Computed values

Calculations on a neutral Ge vacancy in TaGe2 [P3112] (27-atom cell, Ge-rich) with DFT-r2SCAN (remark: doubtful: it includes the strain energy of another functional's geometry) yield an E_form of 1.1 eV.